Calculated properties

When tetragonal LaScSi (I4/mmm) is calculated with DFT (PBEsol), the magnetic moment is 0.00 μB/atom.